DFT results

At the PBE0-D3(BJ)//ωB97X-D3(BJ) level, the gas-phase reaction Si(CH3)2(N(CH3)2)2 + Si(OCH3)(OSiH3)3 → Si(CH3)2(OCH3)(N(CH3)2) + Si(OSiH3)3(N(CH3)2) (second reactant: a molecular model of a methoxy group; surface modeled: silica) (remark: not checked against measurements; part of the path wasn't followed, so the barrier may be higher) shows an activation enthalpy at 298 K (from separated reactants, singlet path) of 70.3 kJ/mol.
According to B2GP-PLYP-D3(BJ)//ωB97X-D3(BJ), the gas-phase dissociation GeCl3(OSiH3) → GeCl2(OSiH3) + Cl (remark: not checked against measurements) has a bond dissociation energy at 0 K of 3.87 eV.
According to LAK on r2SCAN geometries, an O atom (bonded to 2 In, 1 Ga and 1 Zn; 3.66 Å from the defect) at interstitial H (charge -1; as a hydroxyl; nearest metals Ga at 2.5 Å, In at 2.6 Å, In at 2.7 Å, Ga at 2.8 Å and In at 3.1 Å) in amorphous In-Ga-Zn oxide (In:Ga:Zn = 4:1:1) (remark: such values missed their lab check; a learned potential made the glass; metals trap two of the electrons, and in HSE06 such forms are almost never as stable as charge +1; includes a lasting rearrangement of the glass) has a quadrupole coupling C_Q of ¹⁷O of 2.72 MHz.
According to ωB97M(2)//PBE0-D3(BJ), the gas-phase reaction TiCp2Cl2 + HF → TiCpFCl2 + CpH (remark: not checked against measurements; the barrier from the reactants' complex may be much higher) has an activation enthalpy at 298 K (one step, from separated reactants) of 144.5 kJ/mol.
According to HISS, interstitial C near SiO2 on the (0001) and (000-1) faces of 4H-SiC (2.1 Å into the amorphous SiO2 from interface 1, the Si face, (0001), of 4H-SiC against SiO2, bonded to 1 O at charge +2, bonded to 1 H + 1 O + 1 Si at charge -1, Fermi level at the VBM of 4H-SiC, against graphite) (remark: one site in one model; the defect moves or rebonds away from this site; not checked against measurements) has a formation energy (charge 0) of 2.80 eV and a formation energy (charge -1) of 6.91 eV.
At the harmonic transition-state theory on rev-vdW-DF2 level, the reaction CHNH2* → CHNH* + H* on Si-terminated MnP-type RhSi(011) (axes b < a < c) (remark: this method missed its lab check on barriers; the barrier may be too low, as DFT didn't follow the whole path) shows a log10 of the forward rate constant in s⁻¹ (200 °C) of 6.3, a log10 of the forward rate constant in s⁻¹ (300 °C) of 7.4, a log10 of the forward rate constant in s⁻¹ (400 °C) of 8.2 and a log10 of the backward rate constant in s⁻¹ (300 °C, per site at unit coverages) of 6.0.
At the r2SCAN ΔSCF on r2SCAN+rVV10 geometries level, a surface Al atom (bonded to 6 Ni and 4 Al, and to N of the adsorbate; 0.1 Å above the adsorbate-free surface's top heavy atom) beside intact adsorbed NH2 on pristine NiAl(110) (coverage = 1.08/nm2) (remark: its lab check passed, but had no case like this) shows a core-level Al 2p3/2 binding-energy shift (relative to the substrate's own line) of 0.25 eV, an initial-state part of the Al 2p3/2 shift (relative to the substrate's own line) of 0.24 eV and a final-state (screening) part of the Al 2p3/2 shift (relative to the substrate's own line) of 0.01 eV.
At the GGA-PBEsol level, interstitial Cl at the 1/2⟨111⟩ edge dislocation in wolfram in Im-3m (slip vector 1/2⟨111⟩ on (110), line sense along ⟨112⟩, one defect per 7.7 Å of dislocation length) shows a distance from Cl to its nearest atom (at the core) of 2.3 Å, a Löwdin charge of Cl (at the core) of 0.35 e, a distance of its best site from the core's centre of 1.7 Å and an excess Voronoi volume of its best site in the clean core of 7.8 %.
At the B3LYP-D4/C-PCM level, the Si-N cleavage reaction in silicon nitride wet etching by aqueous H2F3⁻ (model cluster Si(NH2)3-NHSiH3) (3 additional explicit water molecules, 1 M etchant, associative mechanism) (remark: this method missed its lab check; probably overstates the barrier, as another protonated group would leave first; ωB97M-V's Si-N barriers are far below those from measured etch rates) shows a Gibbs energy rise at 25 °C (between the two points that set ωB97M-V's barrier) of 32.5 kJ/mol.
According to r²SCAN, an O atom (neighbours Ga at 1.81 Å (which has 4 O), Zn at 2.03 Å (4 O), In at 2.04 Å (6 O); 2.33 Å from the defect) at interstitial H (charge -1; as H on metal; nearest metals Zn at 1.6 Å, Zn at 2.0 Å, Ga at 2.5 Å, In at 3.2 Å and In at 3.2 Å) in a-In–Ga–Zn–O with cation ratio In:Ga:Zn = 4:2:3 (remark: such values missed their lab check; a learned potential made the glass; usually not the lowest form at this charge) has a quadrupole coupling C_Q of ¹⁷O of -3.59 MHz and a field-gradient asymmetry η of 0.81.
According to rev-vdW-DF2, the band of the bend of OH bonded to Si (the 3rd highest in wavenumber of 3 such; one mode per cell) at the reacting site after the step O-SiH2I* + H2O → O-SiH2(OH)* + HI (earlier: SiH2I2 binds at O-H and loses I as HI) on Q³ α-cristobalite SiO2(101) surface (4.9 SiOH nm⁻²) (cell area 1.6 nm²) (remark: not checked against measurements; the product may have lower forms) has an infrared intensity (per cell, field normal to the surface) of 0.2 km/mol.
According to PBEsol ΔSCF on HSE06 geometries, an O atom (bonded to 1 H at 0.96 Å and 1 Si at 1.61 Å with an angle of 121°; 5.3 Å into the amorphous SiO2 from the interface) in a stack of SiO2 on Si(001) (model 3) (remark: atoms' shifts narrowly missed their lab check; one small model of the interface) has a core-level O 1s binding-energy shift (relative to the mean line inside the amorphous SiO2) of -0.25 eV, an initial-state part of the O 1s shift (relative to the mean line inside the amorphous SiO2) of -0.60 eV and a final-state (screening) part of the O 1s shift (relative to the mean line inside the amorphous SiO2) of 0.35 eV.
According to transition-state theory on rev-vdW-DF2//r2SCAN+rVV10, the reaction Ru(EtCp)(dmpd) → C14H19Ru* + H* (by C-H scission; Ru(EtCp)(dmpd) = (2,4-dimethylpentadienyl)(ethylcyclopentadienyl)ruthenium) at a full inhibitor layer of (dimethylamino)trimethylsilane (bound by SiMe3(NMe2) → SiC5H14N* + ½ H2; 1.9 per nm²) on clean Ru(0001) (10 Pa gas pressure, 1.57 nm² cell) (remark: not checked against measurements; assumes that the H is carried off; the inhibitors move aside, over an unknown barrier; with estimated vibrations) has a log10 of the net rate per site in s⁻¹, ignoring competing reactions (150 °C) of -7.1, a log10 of the net rate per site in s⁻¹, ignoring competing reactions (250 °C) of -5.9 and a log10 of the net rate per site in s⁻¹, ignoring competing reactions (350 °C) of -5.1.
At the ωB97M-V//r2SCAN+rVV10 level, the reaction O-[C3H9Si]* + AlMe2(OiPr) → O-AlMe(OiPr)* + [C3H9Si]Me (AlMe2(OiPr) = isopropoxodimethylaluminium) at a full inhibitor layer of (dimethylamino)trimethylsilane (bound by SiMe3(NMe2) + H* → SiC3H9* + C2H7N; 2.7 per nm²), less one molecule per cell, on amorphous Al2O3 with 7.2 OH per nm² (1.11 nm² cell) (remark: not checked against measurements; one patch of a glass that a learned potential made; the slab has a lower form) shows a reaction energy (from the separated reactants to the adsorbed products) of -1.17 eV and a reaction energy (from the separated reactants to the separated products) of -0.57 eV.
According to a collision-limit estimate on ωB97M(2)//PBE0-D3(BJ), the gas-phase reaction B(SMe)3 → B(SMe)2 + SMe (remark: not checked against measurements) has a log10 of an upper bound on the high-pressure rate constant in s⁻¹ (200 °C) of -26.1, a log10 of an upper bound on the high-pressure rate constant in s⁻¹ (300 °C) of -18.1 and a log10 of an upper bound on the high-pressure rate constant in s⁻¹ (400 °C) of -12.5.
At the PBEsol on rescaled r2SCAN geometries level, H trapped at a vacancy of Ti in intermetallic RuTi in Pm-3m (H with 2 Ru and 2 Ti neighbors, including Ti vacancy formation, chemical potentials from gaseous H2 for H and the pure element for Ti) (remark: not checked against measurements; it has a very soft mode at the vacancy, so its vibrations are rough) shows a solution energy (with zero-point energy from r2SCAN) of 3.11 eV.